Computed values

At the RPBE + harmonic transition-state theory on rescaled rev-vdW-DF2 geometries and vibrations level, inward diffusion of B at the Si-terminated C54-TiSi2(111) surface (axes a < b < c, 1.5 B atoms/nm², from its most stable site on the surface to that up to 2.15 Å deep) (remark: not checked against measurements; the clean surface is partly reconstructed) shows a common logarithm of the first-order rate constant (s⁻¹) at 200 °C of 3.5, a common logarithm of the first-order rate constant (s⁻¹) at 300 °C of 5.1 and a common logarithm of the first-order rate constant (s⁻¹) at 400 °C of 6.3.